Computed values

Nb3WSe8 [Cm] by vdW-DF2 (remark: doubtful: it includes the strain energy of another functional's geometry) => formation energy from the elements -0.57 eV/atom
BaPd2Au [R-3m] by r2SCAN+SOC => electronic density of states near the Fermi level (within about 0.2 eV) 0.339 states/eV per atom, Fermi velocity averaged over the Fermi surface 8.219 10⁵ m/s